Al6NiIrRu4 in P4mm | HISS | calculated band gap 0.0 eV
Ti2ZrSe6 in C2/m, under biaxial strain of +1% in the (001) plane | rev-vdW-DF2 | calculated band gap 0.0 eV
Ag3Pt2Sc2Hf in Amm2, pressurized to 20 GPa | HSE06 | calculated band gap 0.0 eV
NbS2 in R-3m, under biaxial strain of -1.2% in the (0001) plane | HSE12s | calculated band gap 0.0 eV; vs measured: unstrained NbS2 (2H, P63/mmc): band gap 0 eV (a metal, no gap)
CoTeBr in P2_1/m | HSE06 | calculated band gap 1.3 eV
AgGaTe2 in I-42d, +1% uniaxial strain along [110] | HSE06 | calculated band gap 1.2 eV; vs measured: unstrained AgGaTe2 (chalcopyrite, I-42d): band gap 1.32 eV (298 K, direct)
NbTiHfN3 in P3m1 | HSE06 | calculated band gap 0.0 eV
AlAuSiSe4 in I-4 | HSE06 | calculated band gap 2.2 eV
TiNbS2Se2 in R3m, pressurized to 3 GPa | HSE06 | calculated band gap 0.0 eV
Ir4ScMg in F-43m | PBEsol | calculated band gap 0.0 eV
AlScLa2O6 in I4/m, in the La2LuAlO6 lattice | HSE06 | calculated band gap 4.9 eV
C6H23N3NiO7Se in P-1 | B3LYP | calculated band gap 4.3 eV
InN in R3m | mBJ | calculated band gap 0.7 eV; vs measured: InN (P63mc): band gap 0.7 eV (approximate)
HfTiFe4 in P-3m1 | optB88-vdW (remark: doubtful) | calculated band gap 0.0 eV
Al3Cu2Eu in P6/mmm | PBEsol+U | calculated band gap 0.0 eV
C2HCl5 in Pnma | LDA | calculated band gap 4.3 eV
ZnCdBi8 in P-1 | HSE06 | calculated band gap 0.0 eV
TlCrIO6 in C2, spins up-up-down | HSE06 (remark: doubtful) | calculated band gap 1.5 eV
Sb2CrO2S3 in I4/mmm, spins alternating (101) planes | HSE06 | calculated band gap 0.0 eV
Pt3Nb in Pm-3m, -1.5% uniaxial strain parallel to [001] | AM05 | calculated band gap 0.0 eV
Ti4Mg2CN in P-3m1 | LDA | calculated band gap 0.0 eV
Y2Ag2HfZrS8 in C2/m | PBEsol | calculated band gap 0.5 eV
Ag2Co5Ir in Amm2, +1% uniaxial strain parallel to [001] | HSE06 | calculated band gap 0.0 eV
ZrSnTeS3, sheet | HISS | calculated band gap 0.0 eV
Y4CaSrO8 in Amm2 | HSE06 | calculated band gap 4.7 eV
SnHf4S9Se in P3m1 | PBEsol0 | calculated band gap 1.9 eV
ZnCd2Mg2Te5 in Cm | LDA | calculated band gap 1.3 eV
Fe3Nb in Pm-3m, in the VFe3 lattice | r²SCAN+SOC | calculated band gap 0.0 eV
PtCeSi in P6_3/mmc, in the CeNiSi lattice | r2SCAN | calculated band gap 0.0 eV; vs measured: unstrained PtCeSi (I41md): band gap 0 eV (a metal, no gap)
ZnNi2AgSc4 in R-3m | r2SCAN | calculated band gap 0.0 eV
NiMnBaP2 in I-4m2, +4.5% [001]/[100] shear strain | HSE06 | calculated band gap 0.0 eV
ZnCu2GeTe4 in Ama2 | HSE06 | calculated band gap 0.4 eV